Computed values

## gallium phosphide (GaP), defect pair of O replacing P and O replacing P, charge +2, atom: P with 4 Ga at 2.35 to 2.43 Å, 3.7 Å from the defect
r2SCAN ΔSCF results
remark: such values missed their lab check, which had only other elements; one k-point can split like atoms by about 0.3 eV
P 2p core-level shift (CLS) referenced to the ideal bulk crystal: 0.59 eV
initial-state contribution to the P 2p core-level shift relative to the perfect crystal: 0.63 eV
core-hole screening component of the phosphorus 2p XPS chemical shift vs. the defect-free crystal: -0.04 eV

## β-silicon nitride (P63/m), defect pair of P replacing Si and Hf replacing Si, charge -3, atom: P with 2 N at 1.83 to 1.84 Å, part of the defect
PBEsol ΔSCF on r2SCAN geometries results
remark: such values missed their lab check, which had only other elements
P 2p core-level shift with respect to P_Si in the +1 charge state: -5.81 eV

## 4H-SiC (P63mc), P on C's site next to vanadium (V, which isn't a vacancy) on Si's site, 4H polytype, charge +2, on the C site with 4 Si at 1.89 Å and the Si site with 4 C at 1.88 to 1.89 Å, atom: P with 3 Si at 2.18 Å and 1 V at 2.34 Å, part of the defect
PBEsol ΔSCF on r2SCAN geometries results
remark: such values missed their lab check, which had only other elements
P 2p core-level shift with respect to P_Si in the +1 charge state: -2.65 eV

## HfSiO4 (I41/amd), P on Si's site next to a vacancy of O, charge +1, atom: P with 3 O at 1.60 to 1.61 Å, part of the defect
HSE06 ΔSCF on r2SCAN geometries results
remark: such values missed their lab check, which had only other elements
P 2p core-level shift with respect to P_Si in the +1 charge state: -1.91 eV